First-principles data

* van der Waals heterostructure of monolayer HfSe2 on polar monolayer Al2Se3 (α-In2Se3 structure), 1×1 HfSe2 on the tetrahedral side of a 1×1 polar layer strained to match, P toward HfSe2: rev-vdW-DF2 with spin-orbit coupling (remark: not checked against measurements; rough, as the gap is nearly or fully closed) valence band offset (HfSe2's edge minus the polar layer's) -0.343 eV, valence band edge of HfSe2 relative to the vacuum below the polar layer -6.827 eV, conduction band offset (HfSe2's edge minus the polar layer's) -1.601 eV, conduction band edge of HfSe2 relative to the vacuum below the polar layer -6.522 eV